First-principles data

1. rhombohedral yttrium oxyfluoride (space group R-3m), Mg_Y center, dopant-favourable growth limit, (Δμ_Mg, Δμ_Y) = (-4.85, -8.21) eV with respect to the elements: r2SCAN with HSE06 band edges (remark: not checked against measurements) energy of formation for net charge +2 with the electron chemical potential at the VBM 0.12 eV, energy of formation for net charge +1 with the electron chemical potential at the VBM 0.87 eV, energy of formation for net charge 0 with the electron chemical potential at the VBM 2.71 eV, energy of formation for net charge -1 with the electron chemical potential at the VBM 3.94 eV, formation energy with the Fermi level at midgap 0.62 eV
2. surface decomposition of Al(C2H5)2I* to Al(C2H5)2* + I* on the Al termination of θ-CuAl2(001): harmonic transition-state theory on rev-vdW-DF2 (remark: this method missed its lab check on barriers) log10 of the forward rate coefficient in s⁻¹ at 200 °C 10.7, log10 of the forward rate coefficient in s⁻¹ at 300 °C 11.0, log10 of the forward rate coefficient in s⁻¹ at 400 °C 11.2, base-10 logarithm of the per-site reverse rate constant in s⁻¹ at 300 °C and unit coverages 12.9, log10 of the reaction probability per incident gas molecule at 300 °C 0.0
3. aqueous equilibrium [Cu(H2O)6]²⁺ + P2O7⁴⁻ ⇌ [Cu(P2O7)(H2O)4]²⁻ + 2 H2O, ligand, in any protonation state: pyrophosphate: r2SCAN-D4/SMD//B3LYP-D4 with no outer waters (remark: the same calculation in ωB97M-V/SMD missed its lab check; the method's mean absolute error on like measurements is 8.8 log units) log₁₀ K_bind (25 °C) 34.7
4. amorphous indium-gallium oxide (2:1 In:Ga), In atom (bonded to 5 O; to 6 O without the defect; 2.63 Å from the defect) at an O vacancy (charge +2; the missing O was bonded to 2 In and 2 Ga; nearest metals Ga at 2.2 Å, In at 2.6 Å, In at 2.7 Å, Ga at 2.7 Å and Ga at 3.4 Å): HSE06 on r2SCAN geometries (remark: such values missed their lab check, which had only other elements; a learned potential made the glass) C_Q (e²qQ/h) of ¹¹⁵In 221 MHz
5. amorphous HfO2 with 6.7×10¹⁴ OH/cm², reaction [C6H6N]* + Hf(MeCp)2Me(OMe) → Me* + [C6H6N]Hf(MeCp)2(OMe) (Hf(MeCp)2Me(OMe) = methoxo(methyl)bis(methylcyclopentadienyl)hafnium) at a full inhibitor layer of aniline (bound by aniline + OH* → C6H6N* + H2O; 4.2 per nm²), A = 1.19 nm², P = 10 Pa: transition-state theory on HSE06-D3(BJ)//r2SCAN+rVV10 (remark: not checked against measurements; a higher saddle may lie on the way; from a constrained structure, not a true saddle; one patch of a glass that a learned potential made; with estimated vibrations) activation energy for reaction out of the adsorbed state from the Arrhenius equation at 250 °C 2.62 eV, log10 of the first-order rate constant for reaction of the adsorbed species, in s⁻¹, at 250 °C -14.4, decadic logarithm of the reverse reaction rate constant, k in s⁻¹, at 250 °C -10.1, base-10 logarithm of the reactive sticking coefficient, 250 °C -26.0
6. B33 TiNi (space group Cmcm), r2SCAN structure, axes a < c < b: r2SCAN + Boltzmann transport with a constant mean free path (remark: not checked against measurements) Δρ_⊥/ρ_0 (orbital, averaged over three axes, Bλ = 100 T·nm) 1.2 %, Δρ_⊥/ρ_0 (orbital, averaged over three axes, Bλ = 1000 T·nm) 37 %, orbital LMR at B × MFP = 100 T nm (mean of three axes) 0.52 %, orbital LMR at B × MFP = 1000 T nm (mean of three axes) 8.8 %
7. amorphous Al2O3 with 7.2×10¹⁴ OH/cm², MoCl5 adsorbed on a full inhibitor layer of trichloro(propyl)silane (bound by Si(nPr)Cl3 + H* → SiC3H7Cl2* + HCl; 2.7 per nm²), less one molecule per cell,, 1.11 nm² of surface per supercell: rev-vdW-DF2//r2SCAN+rVV10 (remark: not checked against measurements; one patch of a glass that a learned potential made; the slab has a lower form) non-dissociative adsorption energy (negative if bound) -1.16 eV
8. filled skutterudite Ru4Sb12Sr, r²SCAN geometry: r2SCAN + spin-orbit coupling + Boltzmann transport with a constant mean free path (remark: not checked against measurements) Δρ_⊥/ρ_0 (orbital, averaged over three axes, Bλ = 100 T·nm) 2.8 %, Δρ_⊥/ρ_0 (orbital, averaged over three axes, Bλ = 1000 T·nm) 73 %, orbital LMR at B × MFP = 100 T nm (mean of three axes) 1.1 %, orbital LMR at B × MFP = 1000 T nm (mean of three axes) 17 %
9. the gas-phase oxidative addition MoCp2 + H2O → MoHCp2(OH): transition-state theory with Eckart tunneling on r2SCAN-D4//ωB97X-D3(BJ) (remark: the same calculation in ωB97M-V missed its lab check on rates; needs a change of spin, so may be far slower; may be far slower at low pressure) log10 k (k in cm³ molecule⁻¹ s⁻¹, 100 °C, singlet path, high-pressure limit) -18.6, log10 k (k in cm³ molecule⁻¹ s⁻¹, 200 °C, singlet path, high-pressure limit) -17.7, log10 k (k in cm³ molecule⁻¹ s⁻¹, 300 °C, singlet path, high-pressure limit) -17.0, log10 k (k in cm³ molecule⁻¹ s⁻¹, 400 °C, singlet path, high-pressure limit) -16.5
10. Ru(0001), with a quarter layer of O in hcp hollows (2×2), N atom (bonded to 2 C and Al; one of 3 alike) of intact adsorbed Al(NMe2)3, coverage 0.99 per nm²: RPBE ΔSCF on r2SCAN+rVV10 geometries (remark: its lab check passed, but had no case like this) N 1s core-level binding energy relative to E_F (calibrated against one experimental peak) 397.68 eV
11. hafnon (hafnium silicate), B_Si-F_O complex, charge 0, Cs symmetry, local vibrational mode: the 2nd highest of 3: DFT (r2SCAN) (remark: its lab check passed, but had no case like this; may lie within the host's longitudinal optical band) harmonic wavenumber ν̃ 1137 cm⁻¹, harmonic wavenumber ν̃ after ¹¹B → ¹⁰B isotope substitution of the defect boron atom 1167 cm⁻¹
12. surface step WHCl5* + H* → WCl5* + H2* on the (110) face of tungsten: harmonic transition-state theory on rev-vdW-DF2 (remark: this method missed its lab check on barriers; only an estimate, as no saddle converged) base-10 logarithm of the per-site reverse rate constant in s⁻¹ at 300 °C and unit coverages -5.3